DFT results

According to DFT (PBE), tetragonal BaPd2P2 in P4/mmm has a volume of 21 Å³/atom.
According to PET-MAD-S 1.6 (machine-learned potential), hexagonal HfNbAlC in P-6m2 has an energy relative to the P-3m1 order with 0% unlike pairs of -20.82 meV/atom.